First-principles data

pristine Cu(111) surface, reaction MoF6 → MoF5* + F* (dissociative adsorption), 0.88 nm² surface cell / r²SCAN+rVV10 (remark: this method missed its lab check on barriers; a higher saddle may lie on the way; its electronic state is in doubt; the path was followed in a higher electronic state) / activation energy with respect to the adsorbed reactant: 0.88 eV / transition-state energy relative to the separated reactants: -0.66 eV / activation energy for the back reaction: 0.22 eV
amorphous indium-zinc oxide (1:2 In:Zn), Zn atom (bonded to 4 O; 3.84 Å from the defect) at interstitial H (charge -1; as a hydroxyl; nearest metals Zn at 2.4 Å, Zn at 2.4 Å, Zn at 2.4 Å, Zn at 2.4 Å and In at 2.5 Å) / LAK on r²SCAN geometries (remark: such values missed their lab check; a learned potential made the glass; it may ionize in a larger cell; metals trap two of the electrons, and in HSE06 such forms are almost never as stable as charge +1) / electric quadrupole interaction constant C_Q(⁶⁷Zn): -28.1 MHz
corundum (alumina), Al-site Bi, net spin moment: 1 μB for charge -1, 0 μB for charge -2 / HSE06 hybrid DFT (remark: such energies were too low in their lab check) / vertical photoionisation energy for electron release from charge state -2: 2.45 eV / vertical optical emission energy, defect to valence band, charge -2 before capture: 5.67 eV
intermediate of the gas-phase protolysis Pt(MeCp)(CH3)2I + HI → Pt(MeCp)(CH3)I2 + CH4, spin singlet, having only the reactant's Pt-C and the product's H-C among the reacting bonds / r²SCAN-D4//ωB97X-D3(BJ) (remark: not checked against measurements) / enthalpy relative to the separated reactants at 298 K: 81.3 kJ mol⁻¹
amorphous indium-gallium oxide (1:2 In:Ga), O atom (bonded to 2 In and 1 Ga at 1.83 to 2.18 Å), pristine structure from quench run 7 / HSE06 on r²SCAN geometries (remark: such values missed their lab check; a learned potential made the glass) / ¹⁷O quadrupole coupling constant (C_Q): 5.77 MHz
amorphous indium-gallium oxide (2:1 In:Ga), O atom (bonded to 4 In; 3.53 Å from the defect) at an O vacancy holding one H (charge +1; as H on metal; the missing O was bonded to 2 In and 1 Ga; nearest metals Ga at 1.9 Å, In at 2.1 Å, In at 2.7 Å, In at 3.3 Å and In at 3.5 Å) / r2SCAN meta-GGA (remark: such values missed their lab check; a learned potential made the glass) / ¹⁷O quadrupole coupling constant (C_Q): -1.81 MHz / electric field gradient asymmetry parameter: 0.77
bare Ru(0001) surface, B atom (bonded to 3 C, and to 3 Ru of the surface) of intact adsorbed BMe3, surface coverage 0.99 nm⁻² / r²SCAN+rVV10 / d(B–C): 1.62 angstrom / interatomic distance of the B-Ru bond (adsorbate to substrate): 2.53 angstrom / height along the surface normal, measured from the adsorbate-free slab's topmost heavy atom: 2.0 angstrom
cyclo[CH₂CH₂CHCHCH]* decomposition to adsorbed cyclopentadiene and adsorbed atomic hydrogen on Al-terminated Ni₂Al₃(101̄1) / harmonic transition-state theory on RPBE//rev-vdW-DF2 / log10 of the forward rate constant in s⁻¹ at 200 °C: 2.0 / log10 of the forward rate constant in s⁻¹ at 300 °C: 3.9 / log10 of the forward rate constant in s⁻¹ at 400 °C: 5.4 / common logarithm of the rate constant of the back reaction in s⁻¹ per site, at 300 °C and unit coverages: 3.0
rutile-phase TiO₂ containing 1 Ga and 1 V in place of Ti atoms per 16 formula units, lowest-energy arrangement identified, zero stress, space group Cm (No. 8) / DFT (PBEsol) (remark: not checked against measurements) / lowest optical phonon frequency at q = 0 (48-atom cell, no non-analytic correction): 48 cm-1 / frequency of the highest zone-center optical mode (48 atoms per cell, no LO/TO splitting): 826 cm-1
alpha-quartz silicon dioxide (P3₂21), (S_O + Zr_Si) complex, charge +1, spin 1/2, about C1 symmetry, nucleus: Si with 3 O at 1.60 Å and 1 S at 2.13 Å, 2.13 Å from the atom with the most spin / HSE06 hybrid DFT (remark: the isotropic part lacks core polarization) / ²⁹Si A-tensor principal component of least magnitude: 25.6 MHz / ²⁹Si A-tensor principal component of second-largest magnitude: 26.3 MHz / ²⁹Si HF tensor principal value Aii (largest in magnitude): 27.6 MHz
ReCl₅ + HCOOH → Re(HCOO)Cl₄ + HCl (gas-phase protonolysis) / CCSD(T)//ωB97X-D3(BJ) (remark: the same calculation in ωB97M-V missed its lab check on transition metals' reaction enthalpies; strong spin-orbit coupling is left out) / heat of reaction ΔH at 298 K: -12.1 kJ mol⁻¹
amorphous gallium-zinc oxide (5:1 Ga:Zn), O atom (neighbours Ga at 1.89 Å (which has 3 O), Ga at 1.98 Å (5 O), Ga at 2.06 Å (5 O); 3.02 Å from the defect) at an O vacancy (charge 0; the missing O was bonded to 3 Ga and 1 Zn; nearest metals Ga at 1.4 Å, Ga at 1.8 Å, Zn at 2.6 Å, Ga at 2.8 Å and Ga at 3.5 Å) / r²SCAN with a full core hole (remark: such values missed their lab check; a learned potential made the glass; includes a lasting rearrangement of the glass) / O K-edge NEXAFS onset shift referenced to the same atom without the defect: -0.40 eV / E_centroid(with defect) − E_centroid(without defect) for the same atom's O K-edge absorption: -0.13 eV
hafnium orthosilicate (I4₁/amd), La_Hf center, charge +1, spin 1, about C1 symmetry, nucleus: La with 8 O at 2.31 to 2.46 Å, part of the defect, 4.84 Å from the atom with the most spin / r²SCAN on HSE06 geometries (remark: the defect's images may have set the spin's place) / site spin magnetisation (Voronoi-cell integration): 0.011 electrons
freestanding (111)-oriented ZrO₂ thin film 6 cation layers thick, cut from the ferroelectric orthorhombic Pca2_1 phase, polar axis along c, 1×2 supercell (92 Å²) with 2 OH⁻ adsorbed on the positive surface and 2 H⁺ on the negative, 1 Si substituting for Zr in the negative surface's outermost cation layer / r²SCAN on r²SCAN+rVV10 geometries (remark: not checked against measurements; sensitive to the arrangement of H) / Δ[E_vac(+P face) − E_vac(−P face)] on doping: -0.29 eV
amorphous indium-zinc oxide (1:3 In:Zn), Zn atom (bonded to 4 O and 1 H; to 5 O without the defect; 2.16 Å from the defect) at an O vacancy holding two H (charge +2; as one H on metal and a hydroxyl; the missing O was bonded to 1 In and 3 Zn; nearest metals In at 1.9 Å, Zn at 2.2 Å, Zn at 2.2 Å, Zn at 2.3 Å and In at 3.3 Å) / r2SCAN meta-GGA (remark: such values missed their lab check; a learned potential made the glass) / electric quadrupole interaction constant C_Q(⁶⁷Zn): -17.5 MHz / electric field gradient asymmetry parameter: 0.73
In-Ga-Zn oxide (amorphous, 1:2:1 metal atomic ratio), H atom (of a hydroxyl; nearest O at 0.989 and 1.75 Å; its O has Ga at 1.84 Å (which has 4 O), Zn at 2.11 Å (5 O)) at an O vacancy holding two H (charge +2; as one H on metal and a hydroxyl; the missing O was bonded to 2 Ga and 1 Zn; nearest metals Ga at 1.7 Å, Zn at 2.1 Å, Ga at 2.9 Å, Ga at 3.1 Å and Zn at 3.3 Å) / LAK on r²SCAN geometries (remark: such values missed their lab check, which had only other elements; a learned potential made the glass; includes a lasting rearrangement of the glass) / ²H NMR quadrupolar coupling parameter C_Q: 0.218 MHz / electric field gradient asymmetry parameter: 0.13
a-Y₂Si₂O₇, reaction Si-O + NH3 → Si-NH2 + H-O of one molecule with one Si-O bond, for a representative 1.64 Å bond between the Si under attack (bound to 4 O) and the leaving-group O (bound to 1 Si and 2 Y, at 121° and 128° to the bond) / r²SCAN+rVV10 (remark: a learned potential made the glass; other bonds change too) / zero-point shift in the energy of the molecular precursor state at the bond (free gas and empty glass as reference): 0.14 eV / zero-point vibrational energy correction to the reaction energy (isolated molecule and bare glass as reactants): 0.13 eV
splitting of Si(OH)₃–CH₃ (a cluster mimicking low-k organosilica) at the Si–C bond by HF₂⁻ under aqueous conditions, 6 additional explicit water molecules, 1 M etchant, associative mechanism / ωB97M-V/C-PCM//B3LYP-D4 (remark: this method missed its lab check) / free energy of activation ΔG_act (25 °C, max. rise from reactants or any prior minimum): 153.2 kJ mol⁻¹ / log10 of the pseudo-first-order Eyring rate constant per bond in s⁻¹ at 25 °C and 1 mol/L etchant: -14.0
zinc-blende gallium(III) arsenide, (S_As + V_Ga) complex, q = -1, S = 1/2, approximate Cs symmetry / r²SCAN on HSE06 geometries / total spin population on the As atoms: 0.84 electrons / total spin population on the Ga atoms: 0.15 electrons / total spin population on the S atoms: 0.00 electrons
bond-breaking step HCOOH* → COOH* + H* on chlorine-precovered rhodium (211), 5.6 Cl nm⁻², surface cell area 1.07 nm² / harmonic transition-state theory on rev-vdW-DF2 (remark: this method missed its lab check on clean surfaces' barriers; the barrier may be too high, as the path starts above the reactants' lowest state) / log10 of the forward rate constant in s⁻¹ at 200 °C: 6.5 / log10 of the forward rate constant in s⁻¹ at 300 °C: 7.4 / log10 of the forward rate constant in s⁻¹ at 400 °C: 8.1
TaN (P-62m), Sn on N's site, rich limits set by the pure elements or spontaneous vacancies, ignoring other compounds / optB86b-vdW on r²SCAN geometries (remark: not checked against measurements; may not be converged with the cell's size) / solution energy of Sn under Ta-rich conditions, relative to bulk Sn: 8.63 eV / solution energy of Sn under N-rich conditions, relative to bulk Sn: 11.31 eV
bare Pt(111), ordered monolayer of the sulfonic acid C6H6O3S (R-SO3H → RSO3* + ½ H2, R = phenyl), 5 molecules per nm², 2 per cell / BEEF-vdW on rev-vdW-DF2 geometries (remark: not checked against measurements) / work function of the unfunctionalized surface: 5.92 eV
β-gallium(III) oxide (C2/m), (Ca_Ga + V_O) complex, charge +3, spin 1, on the Ga site with 4 O at a mean 1.84 Å and the O site with 3 Ga at a mean 1.91 Å, about C1 symmetry, nucleus: Ga with 4 O at 1.82 to 1.86 Å, 3.38 Å from the atom with the most spin / DD-PBE0 on HSE06 geometries (remark: the isotropic part lacks core polarization) / Fermi contact term for ⁶⁹Ga: -7.01 MHz / ⁶⁹Ga anisotropic hyperfine parameter b (A∥ = a + 2b): 0.25 MHz
layered hexagonal (held flat) Al0.75Sc0.25N with Hf on 6.25% of the cation sites and compensating vacancies on 2.08% of the cation sites, clamped to the wurtzite phase's (0001) plane at -1% biaxial strain, one quasi-random Al32Sc12Hf3N48 cell / DFT-LDA (remark: not checked against measurements) / a: 3.226 angstrom / lattice constant c: 4.467 angstrom